HSE03 predicts that MnRh₅In₄(110) (space group P4/mmm) (8.9 Å thick film) (remark: doubtful: it includes the strain energy of another functional's geometry) has a surface energy per unit area of 1.44 J m⁻².
HSE06 predicts that Zr₆GaBi₂(101̄0) (space group P6̄2m) (13.3 Å thick film) (remark: doubtful: it includes the strain energy of another functional's geometry) has a surface energy per unit area of 1.52 J m⁻².
HSE12s+SOC gives the (101) surface of CaY2Au3 (space group P4/mmm) (10.1 Å film) (remark: doubtful: it includes the strain energy of another functional's geometry) a surface energy per unit area of 1.18 J m⁻².
PBEsol gives the (100) surface of BaSrRu2O6 (space group I-42m) (5.6 Å film) (remark: doubtful) a surface energy per unit area of 1.04 J m⁻².